First-principles data

According to DFT-PBEsol, rhombohedral La₂InFeO₆ in R3̄ (with the lattice vectors of La₂GaFeO₆) has a DOS within ~0.2 eV of EF of 0.614 states/eV per atom, an electron spin polarization in an energy window around EF of -99.99 % and a highest spin magnetic moment among all atomic sites of 0.862 Bohr magnetons.